formula, space group, case, method, result
Ag2CdO2, P41212, -, HSE, formation energy -0.43 eV/atom
Ag2SrSiTe4, I-42m, -, HSE, formation energy -0.60 eV/atom
SmRu2Si2, I4/mmm, -, GGA-PBE, shear modulus 80 GPa; Young's modulus 203 GPa
tetragonal SrRuRhSi2, I-4m2, -, r²SCAN, shear modulus 71 GPa; Young's modulus 169 GPa
orthorhombic Sr3NbN3, Cmcm, -, HSE, computed least direct gap 1.69 eV
monoclinic CdGaSiN3, Cc, -, HSEsol, net magnetic moment 0.00 μB/atom
tetragonal La2SnTe3, P42/nmc, -, GGA-PBEsol, "mean linear thermal expansion at 300 K in the full quasi-harmonic approximation by PBEsol 14.7 10⁻⁶/K; share of the other modes' expansion at 300 K that stiffening modes cancel, by PBEsol 0.0 %"
monoclinic Mn5Br8, C2/m, -, r2SCAN+U, computed least direct gap 2.36 eV
tetragonal SrBeGe2S6, I4/mcm, -, HSE, computed least direct gap 1.95 eV
rhombohedral Re3Se2Br5, R3, -, r2SCAN+rVV10, density 6.24 g/cm³; energy above competing phases 48 meV/atom; cohesive energy 4.15 eV/atom
orthorhombic Pd2AuSn6, Immm, -, r²SCAN, shear modulus 16.6 GPa; Young's modulus 46.8 GPa
zeta-phase Ta4C3, -, -, r²SCAN, shear modulus 189.1 GPa; Young's modulus 470 GPa
monoclinic Li5(HF2)F4, C2, -, HSE, volume 8.6 Å³/atom
Cs2MgSnS4, C2, -, r2SCAN+rVV10, net magnetic moment 0.00 μB/atom
LiCo6P4, P-6m2, -, r²SCAN, density 6.68 g/cm³; cohesive energy 4.51 eV/atom; states at Fermi level 0.33 per eV per atom
tetragonal KMn2SbTe, I4mm, -, r²SCAN, density 4.49 g/cm³; cohesive energy 3.08 eV/atom
trigonal Al2Nb6O11, P-3m1, -, GGA-PBE, density 5.77 g/cm³; energy above competing phases -37 meV/atom; cohesive energy 6.85 eV/atom
matlockite (lead chlorofluoride), P4/nmm, -, HSE06+D3, net magnetic moment 0.00 μB/atom
SrIrSn, P4/nmm, -, GGA-PBE, formation energy -0.46 eV/atom
tetragonal lithium orthothiostannate, P42/nmc, -, TASK, computed excess of the least direct gap over the band gap in TASK 0.00 eV
tetragonal potassium hypochromate, I-42m, -, r²SCAN, largest atomic moment 0.75 μB; magnetisation 0.00 T; lead of parallel spins over the best other order -1 meV per magnetic atom
brizziite (sodium antimonate), -, spin-paired calculation, r²SCAN, formation energy -1.79 eV/atom
hexagonal Zr3Ti2Bi3, P63/mcm, -, r²SCAN, largest atomic moment 0.19 μB; magnetisation 0.07 T; size of the spin polarisation at Fermi level 7 %; lead of parallel spins over the best other order 1 meV per magnetic atom
tetragonal ordered Na0.5Li0.5BO2, I-4, -, r2SCAN+rVV10, shear modulus 98 GPa; Young's modulus 246 GPa